[CCSD(T)//PBE0-D3(BJ)] the gas-phase reaction Si(OMe)3(StBu) → Si(OMe)3(SH) + Me2C=CH2 (remark: not checked against measurements): ΔH‡_298K for a single step = 220.5 kJ/mol
[CCSD(T)//ωB97M-V] the gas-phase reaction SbI3 + NH3 → SbI2(NH2) + HI (remark: not checked against measurements; the saddle lies below the separated products; the barrier from the reactants' complex may be much higher): ΔH‡ (298 K), one step, relative to separated reactants = 69.8 kJ/mol